[r2SCAN] RuSi (Pm-3m), under a constant hydrostatic tension of 2 GPa, in tension along [111], other stresses relaxed, stress and strain counted from the hydrostatic state: length of the most stretched Ru–Si bond at 0% tensile strain = 2.529 Å, length of the most stretched Ru–Si bond at 1% tensile strain = 2.554 Å, length of the most stretched Ru–Si bond at 2.5% tensile strain = 2.592 Å, length of the most stretched Ru–Si bond at 5% tensile strain = 2.656 Å